Crystal  Symmetry  Case  Theory  Remark  Result
H₂O₂ + Zn(OH)(OGa(OH)₂(H₂O))(H₂O)₂ → Ga(OH)₂(OOH)(H₂O) + Zn(OH)₂(H₂O)₂ in aqueous solution  -  1 molar in pure water, molecules treated as undissociated, explicit solvent omitted  DLPNO-CCSD(T)/CBS//B3LYP-D4 plus ωB97M-V/SMD solvation  checked against only a few measurements  Gibbs energy of reaction at 25 °C 69.3 kJ/mol
magnesium substituting for zinc near the interface of amorphous Al₂O₃ on amorphous InGaZn₄O₇  -  depth in a-InGaZn₄O₇ = 2.4 Å, relative to interface 1  HSE06 hybrid DFT  one site in one model; shallow levels aren't counted  stable charge across the gap of amorphous InGaZn4O7 0.00 e
Cu single atom + 2 V_Se2 (adjacent columns) in free-standing 1H-MoSe₂ monolayer  -  -  r2SCAN+rVV10  this method missed its lab check  binding energy (at its deepest site, against the free atom, positive if bound) 3.66 eV; energy relative to the free atom (at the transition state for passing through) -2.36 eV; energy relative to bulk Cu (at its deepest site) 0.47 eV; energy relative to bulk Cu (at the transition state for passing through) 1.78 eV; energy relative to an adatom on the pristine sheet (at its deepest site) -2.04 eV; energy relative to an adatom on the pristine sheet (at the transition state for passing through) -0.73 eV
monoclinic hafnia  P2₁/c  Y_Hf-V_O associate, charge 0, spin 1/2, on the O site with 3 Hf at a mean 2.08 Å, about C1 symmetry, nucleus: O with 3 Hf at 2.04 to 2.18 Å, 3.73 Å from the atom with the most spin  r2SCAN on HSE06 geometries  in a test radical the isotropic part was over 25% off the all-electron value  isotropic ¹⁷O hyperfine coupling a -10.3 MHz; axial ¹⁷O hyperfine coupling b (A∥ = a + 2b) -1.94 MHz
surface reaction cyclo[CH(SiI₂)CHCHCHCH](ads) → Cp(ads) + SiI₂(ads) on Si-terminated TiSi(210) (b < c < a setting)  -  -  harmonic transition-state theory on rev-vdW-DF2  this method missed its lab check on barriers; a bond is so stretched that an adsorbate may be little more than its pieces; close to its periodic image, so may depend on the cell's size; the saddle is mainly another motion than the bond's breaking; further bonds break past the saddle  log10 of the backward rate constant in s⁻¹ (300 °C, per site at unit coverages) 7.4
wz-AlN:Mg,Ti with 8.33% Mg and 8.33% Ti as percentages of all cation sites  -  (0001) film, -3% biaxial strain, Al₄₀Mg₄Ti₄N₄₈ SQS cell, homogeneous polarization switching via the h-BN-like structure  r2SCAN meta-GGA  the same calculation in r2SCAN+rVV10 missed its lab check; real films switch at far lower fields  intrinsic coercive field from the path's steepest slope (forward) 44.5 MV/cm; intrinsic coercive field from the path's steepest slope (backward) 43.4 MV/cm
a free-standing (110) film of 8 cation layers cut from polar orthorhombic (Pca21) ZrO2  -  polar axis c, with 3 HCl taken up on each face per 37 Å² cell  PBEsol on r2SCAN+rVV10 geometries  not checked against measurements; sensitive to the arrangement of H  magnitude of the difference between its faces' vacuum levels 0.01 eV
gaseous VI2⁺  -  triplet, cation of: vanadium diiodide  ωB97M-V//ωB97X-D3(BJ)  the singlet is spin-contaminated, so the true gap is probably about twice this  electronic energy of the singlet relative to the triplet 0.54 eV
the gas-phase reaction Ba(Me-amd)2 + H2O → Ba(OH)(Me-amd) + HMe-amd  -  Me-amd: N,N'-dimethylacetamidinato  CCSD(T)//PBE0-D3(BJ)  not checked against measurements; the saddle lies below the separated products; the reactants first form a complex; the barrier from the reactants' complex may be much higher  activation enthalpy at 298 K (one step, from separated reactants) -68.6 kJ/mol
cyclo[C(CO)CHCHCHCH]* → cyclo[CCHCHCHCH]* + CO* on the Rh(211) surface  -  -  rev-vdW-DF2  not checked against measurements  reaction energy (each species adsorbed separately) -0.65 eV
gaseous C6H5Cl  -  name: chlorobenzene  ωB97M-V//ωB97X-D3(BJ)  -  C 2p share of the orbital emptied by vertical ionization 77 %; Cl 3p share of the orbital emptied by vertical ionization 21 %; root-mean-square radius of the orbital emptied by vertical ionization 2.1 Å
one Nb atom on free-standing pristine monolayer 1T-PtSe2  -  -  HSE06+rVV10 on r2SCAN+rVV10 geometries  the same calculation in r2SCAN+rVV10 missed its lab check; may not be converged  energy relative to the free atom (at the transition state for passing through) -4.65 eV